Simulation summary

ZnO [F-43m], +2% biaxial strain in the (111) plane | PET-MAD-S 1.6 (machine-learned potential) | energy difference ΔE with respect to the unstrained lattice: 7.045 meV atom⁻¹ | mean in-plane normal stress in the tension-positive convention: 4.863 GPa
wurtzite BeO [P63mc], +1% biaxial strain in the (0001) plane | MACE-MPA-0 (machine-learned potential) | energy difference ΔE with respect to the unstrained lattice: 2.020 meV atom⁻¹ | mean in-plane normal stress in the tension-positive convention: 4.470 GPa
Ta<sub>5</sub>Zr<sub>2</sub>TiSi<sub>4</sub> [Cmm2], [010] axis strained uniaxially by -3% | LDA (remark: doubtful) | energy difference ΔE with respect to the unstrained lattice: 14.16 meV atom⁻¹
ordered Ge<sub>0.25</sub>Si<sub>0.75</sub>O<sub>2</sub> [P-4], [100] axis strained uniaxially by +2% | rigid-ion Morse (force field) (remark: doubtful) | energy difference ΔE with respect to the unstrained lattice: 2.826 meV atom⁻¹ | uniaxial stress (+ tensile, − compressive): 2.524 GPa
K2NiF4-type ZrSr<sub>2</sub>O<sub>4</sub>, [001] axis strained uniaxially by -0.8% | PET-OMAD-S (machine-learned potential) | energy difference ΔE with respect to the unstrained lattice: 0.620 meV atom⁻¹ | uniaxial stress (+ tensile, − compressive): -1.632 GPa
GeSi2O6 [C222], -0.5% biaxial strain in the (001) plane | GGA-PBE | energy difference ΔE with respect to the unstrained lattice: 0.254 meV atom⁻¹ | mean in-plane normal stress in the tension-positive convention: -0.546 GPa
fcc Co, [111] axis strained uniaxially by +0.75% | MEAM (force field) | energy difference ΔE with respect to the unstrained lattice: 0.532 meV atom⁻¹ | uniaxial stress (+ tensile, − compressive): 2.056 GPa
Ge<sub>5</sub>SSe<sub>2</sub>Te<sub>2</sub> [Cm], -3% (001) biaxial strain | GGA-PBEsol | energy difference ΔE with respect to the unstrained lattice: 9.744 meV atom⁻¹ | mean in-plane normal stress in the tension-positive convention: -1.747 GPa
NbMoN2 [P-3m1], +2% uniaxial strain along [0001] | MACE-MPA-0 (machine-learned potential) | energy difference ΔE with respect to the unstrained lattice: 9.781 meV atom⁻¹ | uniaxial stress (+ tensile, − compressive): 15.05 GPa
ordered Mg<sub>0.5</sub>Zn<sub>0.5</sub>O [Cm], [100] axis strained uniaxially by -3% | GGA-PBEsol | energy difference ΔE with respect to the unstrained lattice: 3.869 meV atom⁻¹ | uniaxial stress (+ tensile, − compressive): -3.237 GPa
ZnAl2O4 spinel [Fd-3m], +1.5% biaxial strain in the (001) plane | GGA-PBE | energy difference ΔE with respect to the unstrained lattice: 3.369 meV atom⁻¹ | mean in-plane normal stress in the tension-positive convention: 3.800 GPa
Sr2MgWO6 [I4/m], -2% biaxial strain in the (001) plane | GGA-PBE | energy difference ΔE with respect to the unstrained lattice: 7.735 meV atom⁻¹ | mean in-plane normal stress in the tension-positive convention: -4.762 GPa
Al<sub>2</sub>GaIn<sub>3</sub>Sb<sub>6</sub> [Cm], -0.8% (100) biaxial strain | GGA-PBEsol | energy difference ΔE with respect to the unstrained lattice: 1.205 meV atom⁻¹ | mean in-plane normal stress in the tension-positive convention: -0.748 GPa
rock-salt LaAs, [110] axis strained uniaxially by +1.5% | GGA-PBEsol | energy difference ΔE with respect to the unstrained lattice: 1.700 meV atom⁻¹ | uniaxial stress (+ tensile, − compressive): 1.302 GPa
Mg2Cd3Zn3O8 [P3m1], +2.4% biaxial strain in the (11-20) plane, other dimensions held | SevenNet-0 (machine-learned potential) | energy difference ΔE with respect to the unstrained lattice: 11.68 meV atom⁻¹ | mean in-plane normal stress in the tension-positive convention: 5.313 GPa
ZrRbCsF<sub>6</sub> [P-3m1], [1-100] axis strained uniaxially by +0.75% | r²SCAN | energy difference ΔE with respect to the unstrained lattice: 0.020 meV atom⁻¹ | uniaxial stress (+ tensile, − compressive): 0.251 GPa